According to DFT (r2SCAN), the (11-20) surface of Sc2SbTe (space group P63/mmc) (8.2 Å film) has a DOS near E<sub>F</sub> (about ±0.2 eV) of 0.694 states/eV per atom.
According to SOGGA, a (0001)-oriented surface of rhombohedral Mo<sub>2</sub>V<sub>3</sub>Nb<sub>2</sub> (space group R-3m) (t<sub>film</sub> = 6.2 Å) has a DOS near E<sub>F</sub> (about ±0.2 eV) of 1.094 states/eV per atom, a spin polarization near the Fermi level of -10.01 % and a maximum local spin moment of 1.920 μ_B.
According to SOGGA, a (10-11) film of Ni2AuIn4 (about 7 Å thick (on the ordered crystal's own axes), with Sn for the outermost In) (remark: doubtful) has a DOS near E<sub>F</sub> (about ±0.2 eV) of 0.574 states/eV per atom.
According to DFT (PBEsol), a (1 0 0)-oriented surface of monoclinic TiHf<sub>5</sub>N<sub>5</sub> (space group C2/m) (t<sub>film</sub> = 4.7 Å) has a DOS near E<sub>F</sub> (about ±0.2 eV) of 0.684 states/eV per atom.
At the DFT-LDA level, rhombohedral Mo<sub>2</sub>TaTi<sub>2</sub> (space group R-3m) shows a DOS near E<sub>F</sub> (about ±0.2 eV) of 1.123 states/eV per atom.
At the hybrid DFT (HSE06) level, a (11-20)-oriented surface of rhombohedral HgAsP (space group R3m) (t<sub>film</sub> = 3.5 Å) shows a DOS near E<sub>F</sub> (about ±0.2 eV) of 0.363 states/eV per atom.
At the hybrid DFT (HSE06) level, tetragonal W<sub>5</sub>Ta<sub>3</sub> (space group P4/mmm) shows a DOS near E<sub>F</sub> (about ±0.2 eV) of 0.380 states/eV per atom.
At the r2SCAN+SOC level, the (110) surface of Ba3Au4Cu2 (space group C2/m) (8.5 Å film) shows a DOS near E<sub>F</sub> (about ±0.2 eV) of 0.387 states/eV per atom.
At the DFT (PBEsol) level, the (001) surface of YGe (space group I41/amd) (5.3 Å film) (remark: doubtful) shows a DOS near E<sub>F</sub> (about ±0.2 eV) of 0.820 states/eV per atom.
At the r2SCAN+SOC level, the (110) surface of HfTiNbSn (space group P4mm) (4.9 Å film) shows a DOS near E<sub>F</sub> (about ±0.2 eV) of 1.210 states/eV per atom.
According to DFT (PBEsol), a (10-10)-oriented surface of hexagonal Sc<sub>2</sub>Se (space group P6<sub>3</sub>/mmc) (t<sub>film</sub> = 9.2 Å) has a DOS near E<sub>F</sub> (about ±0.2 eV) of 1.194 states/eV per atom.
According to DFT (PBEsol), a (1 0 0)-oriented surface of tetragonal Ir<sub>2</sub>SrSi<sub>2</sub> (space group I4/mmm) (t<sub>film</sub> = 8.2 Å) has a DOS near E<sub>F</sub> (about ±0.2 eV) of 0.413 states/eV per atom.